{"formula": "gaseous Cu(iPrCp)", "xc": "ωB97M-V//PBE0-D3(BJ)", "spin multiplicity 2S+1 of the electronic ground state": 1}
{"formula": "Ni on W's site in free-standing monolayer 2H-WS2", "xc": "rev-vdW-DF2", "remark": "a lower bound, as the guest's own compounds aren't counted; not checked against measurements", "formation energy of the neutral defect under W-rich conditions, with μ_Ni referenced to fcc Ni [eV]": 4.35, "formation energy of the neutral defect under S-rich conditions, with μ_Ni referenced to fcc Ni [eV]": 1.86}
{"formula": "Ce-substituted ZrO2 (monoclinic, P21/c) with a Ce cation fraction of 9.38%", "case": "zero external stress, random alloy modelled by one Zr29Ce3O64 SQS", "xc": "r²SCAN+rVV10", "ECN of Ce": 6.7, "average bond distance of Ce to its bonded neighbors [Å]": 2.254, "ECN of Zr": 6.7, "average bond distance of Zr to its bonded neighbors [Å]": 2.147, "ECN of O": 3.4, "average bond distance of O to its bonded neighbors [Å]": 2.155}
{"formula": "β-Si3N4(0001) with a mixed termination of 6.0 NH and 6.0 F per nm²", "case": "etch step (*N)2SiF2 + HF(g) → (*N)SiF3 + *NH (HF breaking the Si-N back bond; once the site has reacted with 1 HF; the site also has a dative bond to *NH2), simulation cell of 1.50 nm²", "xc": "HSE06-D3(BJ)//r²SCAN+rVV10 with a ωB97M-V cluster correction", "remark": "not checked against measurements; other bonds change too", "E(product) − E(separated reactants) [eV]": -1.57}